Computed values

* C16 Zr<sub>2</sub>Ni (I4/mcm): r2SCAN meta-GGA plasma energy ħω_p along a 3.3 eV, c-axis plasma frequency 2.6 eV
* TbAuGe (P6<sub>3</sub>mc), holes: r²SCAN + spin-orbit coupling (remark: The undoped crystal's own electrons and holes change the coefficient by 10 μV/K or more up to 10²⁰ per cm³ at 300 K, up to 10²⁰ at 600 K and up to 10²⁰ at 900 K, and the second set's often at heavier doping and lower temperature too. Those values, of which some even have their sign reversed, hang on the overlap, and on giving electrons and holes the same relaxation time. r2SCAN can close a real gap. In the DFT code and without spin-orbit coupling, HSE06 gives these bands no gap) thermopower S with 1e+18 carriers/cm³ at 600 K -24 uV/K, thermopower S with 1e+19 carriers/cm³ at 600 K -22 uV/K, thermopower S with 1e+20 carriers/cm³ at 600 K -9 uV/K, thermopower S with 1e+21 carriers/cm³ at 600 K 30 uV/K
* 3R-molybdenum sulfide selenide: HSE06 hybrid DFT optical dielectric constant 12.2, optical index n 3.49, birefringence 1.426, below-gap reflectance 0.308, high-frequency polarizability α<sub>∞</sub> 10.8 Å³ per formula unit
* Ca<sub>3</sub>AsP (P2<sub>1</sub>/c): HSE06 + spin-orbit coupling Seebeck coefficient S of the undoped material at 900 K 33 uV/K
* ZrSnO<sub>4</sub> (C2/c), 300 K: r2SCAN meta-GGA cubic anharmonic force as a percentage of the harmonic force at classical thermal displacements 14, four-phonon percentage of the total scattering rate of heat-carrying phonons 4, percentage of κ<sub>lat</sub> carried by phonon coherences 8
* BiNiB<sub>3</sub>O<sub>7</sub> (Aem2): r²SCAN+U and HSE06 (remark: signs depend on the cell's orientation) piezoelectric coefficient d<sub>15</sub> 6.2 pC/N, piezoelectric coefficient d<sub>24</sub> 8.2 pC/N, piezoelectric coefficient d<sub>31</sub> 1.7 pC/N, piezoelectric coefficient d<sub>32</sub> 2.2 pC/N, piezoelectric coefficient d<sub>33</sub> 3.6 pC/N
* SrMg<sub>2</sub>(AsO<sub>4</sub>)<sub>2</sub> (P-1): r2SCAN meta-GGA rms vibrational amplitude of As in the a direction at 298 K 0.065 Å, rms displacement of As along the b axis at 298 K 0.078 Å, square root of the c-axis mean-square displacement (MSD) of As at 298 K 0.074 Å, rms vibrational amplitude of O in the a direction at 298 K 0.092 Å, rms displacement of O along the b axis at 298 K 0.101 Å, square root of the c-axis mean-square displacement (MSD) of O at 298 K 0.096 Å
* Ag4CdSi2S7 (Cc), electrons: r²SCAN + spin-orbit coupling thermopower S with 1e+18 carriers/cm³ at 900 K -457 uV/K, thermopower S with 1e+19 carriers/cm³ at 900 K -264 uV/K, thermopower S with 1e+20 carriers/cm³ at 900 K -102 uV/K
* SrPd<sub>2</sub>Al (Pmmn): r2SCAN meta-GGA ρ(300 K) 11 μΩ·cm
* Zr<sub>3</sub>Pd<sub>4</sub>Bi<sub>2</sub>Sb<sub>2</sub> (I-42m), holes: HSE06 + spin-orbit coupling highest power factor normalised by the relaxation time at 300 K 14 ×10¹⁰ W/(m K² s), highest power factor normalised by the relaxation time at 600 K 36 ×10¹⁰ W/(m K² s), highest power factor normalised by the relaxation time at 900 K 51 ×10¹⁰ W/(m K² s)
* LaPdBi (F-43m), at 600 K: r²SCAN+rVV10 phonon frequency below which 50% of the heat is carried 48 cm⁻¹, phonon frequency below which 90% of the heat is carried 85 cm⁻¹
* P (phosphorus) (P-3m1): HSE06 hybrid DFT optical dielectric constant 8.41, optical index n 2.90, birefringence 0.977, below-gap reflectance 0.237, high-frequency polarizability α<sub>∞</sub> 3.66 Å³ per formula unit; vs measured: P (black phosphorus, Cmce): size of the birefringence 0.245 (at 520 nm); P (yellow, I-43m): refractive index 2.1442 (at 589 nm, 298 K)